At the r2SCAN level, GaMn2S4 [Fd-3m, #227] shows a local magnetic moment on Mn of 4.10 Bohr magnetons and a local magnetic moment on Ga of 0.05 Bohr magnetons.
According to r2SCAN+U, Nb2UK3O9 [P-3m1, #164] has a local magnetic moment on U of 0.90 Bohr magnetons.
According to r2SCAN+rVV10, Tl3Ce2ScS6 [C2/m] has a local magnetic moment on Ce of 0.99 Bohr magnetons.
According to r2SCAN+U+rVV10, RhNiKBr6 [P312, #149] has a local magnetic moment on Ni of 1.64 Bohr magnetons and a local magnetic moment on Br of 0.04 Bohr magnetons.
According to r2SCAN, Rh4FeZrMg2 [P4/mmm, #123] has a local magnetic moment on Zr of -0.12 Bohr magnetons, a local magnetic moment on Fe of 3.48 Bohr magnetons and a local magnetic moment on Rh of 0.35 Bohr magnetons.
At the r2SCAN level, NiFe [Fd-3m, #227] shows a local magnetic moment on Fe of 2.92 Bohr magnetons and a local magnetic moment on Ni of 0.77 Bohr magnetons. As measured, Fe0.5Ni0.5 (alloy, Fm-3m) has an ordered moment of 2.54 μB (single crystal, for Fe, 300 K, disordered, neutron scattering) and an ordered moment of 0.78 μB (single crystal, for Ni, 300 K, disordered, neutron scattering).
According to r2SCAN, ZnCu2Mn [Fm-3m, #225] has a local magnetic moment on Mn of 3.84 Bohr magnetons, a local magnetic moment on Cu of 0.06 Bohr magnetons and a local magnetic moment on Zn of -0.04 Bohr magnetons.
According to r2SCAN+rVV10, PuBe2KCl8 [R-3, #148] has a local magnetic moment on Pu of 4.72 Bohr magnetons.
According to r2SCAN, Mn4VNb3 [P4/mmm, #123] has a local magnetic moment on V of -2.09 Bohr magnetons.
According to r2SCAN, ZnCu2Tl3F9 [P-3m1, #164] has a local magnetic moment on Cu of 0.76 Bohr magnetons.
At the r2SCAN level, Fe2CeGeN [Cmcm, #63] shows a local magnetic moment on Ce of 0.75 Bohr magnetons.
According to r2SCAN+U, W3VCs2O12 [R-3m, #166] has a local magnetic moment on V of 0.77 Bohr magnetons.
According to r2SCAN+U, CoNi3F8 [C222, #21] has a local magnetic moment on Co of 2.64 Bohr magnetons.
According to r2SCAN+U, Pu2NpF11 [Ibam, #72] has a local magnetic moment on Np of 2.67 Bohr magnetons and a local magnetic moment on Pu of 3.94 Bohr magnetons.
At the r2SCAN level, RuNi8 [I4/mmm, #139] shows a local magnetic moment on Ru of 1.55 Bohr magnetons.
At the r2SCAN level, Pt3Pd2Rh2 [C2/m, #12] shows a local magnetic moment on Rh of 0.96 Bohr magnetons and a local magnetic moment on Pd of 0.39 Bohr magnetons.
According to r2SCAN, EuAsO3 [P2_1/m, #11] has a local magnetic moment on Eu of 6.22 Bohr magnetons.
At the r2SCAN level, Ga3CoHf3Ge2 [P-62m, #189] shows a local magnetic moment on Hf of 0.05 Bohr magnetons and a local magnetic moment on Co of 1.05 Bohr magnetons.
According to r2SCAN, CoFe7 [Cmmm, #65] has a local magnetic moment on Co of 1.91 Bohr magnetons.
At the r2SCAN level, Ga3Pt4NiCa2 [P-4m2, #115] shows a local magnetic moment on Ni of 0.18 Bohr magnetons.